At the PBEsol at r2SCAN's lattice level, the complex formed by C replacing Si and an interstitial Cu atom in quartz (SiO2) in P3221 (charge 0, C1 symmetry, local vibrational mode: the highest of 3, mainly a stretch of O-C) (remark: its lab check passed, but had no case like this) shows a harmonic wavenumber of 1411 cm^-1.